Calculated properties

| formula | space group | system | method | remark | result |
|---|---|---|---|---|---|
| monoclinic NaNiSO4F | C2/c | Va_Na (q = 0) defect, cell size N_atoms = 32 | r²SCAN | not the ground state | mean outward relaxation of the nearest neighbours around the defect 0.050 Å; maximum host-atom displacement 0.077 Å |
| CeCoGeH | P4/nmm | (100) surface, 9.9 Å film | r²SCAN | - | IP 3.3 eV |
| rhombohedral BaCa2As2O8 | R-3 | Va_As (q = 0) defect, cell size N_atoms = 26 | r²SCAN | doubtful: the cell, or its vacuum, may be too small for this result | highest spin moment of any atom 0.557 μ_B |
| Ti6Co7Al16 | Fm-3m | - | AM05 | - | density of states within about 0.4 eV of the Fermi energy 0.741 states/eV per atom |
| K2CuVS4 | Fddd | As substituting for S, 1 in 16 | MS-PBEl | - | cell spin magnetic moment 1 μ_B; highest spin moment of any atom 0.280 μ_B |
| TaTiSi3C5 | Cm | - | PET-OMat-S (machine-learned potential) | - | volume 12 Å3/atom |
| Tl2Se5 | - | (010) thin film, ≈12 Å thick, Se → S substitution at the outermost Se sites | HISS+SOC | - | computed E_g^dir 1.303 eV |
| cubic ScPdAuZn | F-43m | (1 1 0)-oriented surface, d_slab = 9.0 Å | r²SCAN | - | average distance from each atom to its closest neighbor 2.638 Å; film thickness t from the outermost nuclear positions 7.780 Å; closest atom–atom distance 2.559 Å |
| orthorhombic Co4Al13 | Pnnm | Hg_Al defect (site 8 of 15), site fraction 1/78 | SOGGA11 | - | density of states within about 0.4 eV of the Fermi energy 0.308 states/eV per atom |
| tetragonal Cu2AsO4 | I4_1/amd | - | r²SCAN | - | density of states within about 0.4 eV of the Fermi energy 0.296 states/eV per atom; spin polarization ratio near the Fermi energy -99.00 %; highest spin moment of any atom 0.391 μ_B |
| rhombohedral barium titanium oxide | - | Cr_Ti defect, with 25% chromium | PBEsol+SOC | - | cell spin magnetic moment 2 μ_B; highest spin moment of any atom 1.786 μ_B; maximum on-site orbital magnetic moment (absolute value) 0.090 μ_B |
| tetragonal BaSrCa2Pt | P4/mmm | B_i (q = 0) defect, relative to the pure elements, supercell of 30 atoms | PBEsol | - | E_f 1.6 eV |
| orthorhombic Hf2CuSi4 | Cmcm | (0 0 1)-oriented surface, d_slab = 5.5 Å | PBEsol | - | average distance from each atom to its closest neighbor 2.492 Å; film thickness t from the outermost nuclear positions 3.843 Å; closest atom–atom distance 2.313 Å |
| monoclinic HgGa2Se2Te2 | C2 | Va_Se (q = 0) defect, cell size N_atoms = 35 | N12 | - | computed widest DOS gap near the Fermi level E_F 0.930 eV; computed gap between the highest occupied and lowest unoccupied levels 0.930 eV |
| triclinic Mg2CuTeO6 | P1 | - | optB88-vdW+U | - | computed widest DOS gap near the Fermi level E_F 1.894 eV; computed gap between the highest occupied and lowest unoccupied levels 1.894 eV |
| InSbSe3 | - | free-standing 2D crystal | HSEsol | - | computed widest DOS gap near the Fermi level E_F 0.719 eV; computed gap between the highest occupied and lowest unoccupied levels 0.719 eV |
| tetragonal CrFe2Rh | I4/mmm | - | r2SCAN-L | doubtful | density of states within about 0.2 eV of the Fermi energy 0.977 states/eV per atom; avg. Fermi velocity v_F 3.106 10⁵ m/s; spin polarization ratio near the Fermi energy -34.54 %; highest spin moment of any atom 2.471 μ_B |
| tetragonal CePdAl3 | I4mm | (1 0 0)-oriented surface, d_slab = 4.3 Å | r²SCAN | - | average distance from each atom to its closest neighbor 2.627 Å; film thickness t from the outermost nuclear positions 2.464 Å; closest atom–atom distance 2.476 Å |
| L10 titanium monoaluminide | - | Ag_Al defect, site fraction 1/16 | optPBE-vdW | - | substitutional energy 0.9 eV |
| tetragonal Ba2Pt4GeSb3 | P-4m2 | - | r²SCAN | - | volume 23 Å3/atom |
| LaTa6Sn6 | P6/mmm | - | BLYP | - | density of states within about 0.4 eV of the Fermi energy 0.401 states/eV per atom |
| orthorhombic Ca6Zn5Ga | Cmmm | - | PBEsol | - | wavenumber of the lowest-lying optical phonon at the Brillouin zone centre (negative if imaginary) 48.82 cm^-1 |
| tetragonal Sc4PtIn3 | P4/mmm | - | r²SCAN | - | a 3.254 Å; c-axis lattice parameter 16.03 Å |
| tetragonal Mg2SiTe4 | I-42m | - | rev-vdW-DF2 | - | computed widest DOS gap near the Fermi level E_F 1.567 eV; computed gap between the highest occupied and lowest unoccupied levels 1.567 eV |
| orthorhombic K2AuAgO4 | Amm2 | (0 1 0)-oriented surface, d_slab = 8.6 Å | r2SCAN+D3(BJ)-ATM | - | IP 4.0 eV |
| trigonal Pt2Pd7 | P-31m | - | PBEsol | without LO-TO splitting | highest Γ-point phonon frequency 207 cm^-1 |
| HfZrTa2Si2 | - | (100) thin film, ≈8 Å thick, Ta → V substitution at the outermost Ta sites | HISS | - | computed band gap 0.0 eV |
| AgSe2NbO7 | Cmcm | Al substituting for Se, 1 in 8 | MACE-MPA-0+D3(BJ) (machine-learned potential) | - | substitutional energy -3.5 eV |
| orthorhombic Na4CuAgCl6 | Cmmm | - | r²SCAN | - | volume 21 Å3/atom |
| hexagonal SnGe | P-6m2 | Va_Sn (q = 0) defect (site 2 of 3), cell size N_atoms = 36 | PBEsol | doubtful | cell spin magnetic moment 0.477 μ_B; highest spin moment of any atom 0.045 μ_B |
| hexagonal MnCoGe | P6_3/mmc | Ir_Ge defect, site fraction 1/12 | r²SCAN | doubtful: it includes the strain energy of another functional's geometry | substitutional energy 1.6 eV |
| rhombohedral Hf8C5N3 | R-3m | - | SCAN+rVV10 | - | density of states within about 0.4 eV of the Fermi energy 0.192 states/eV per atom |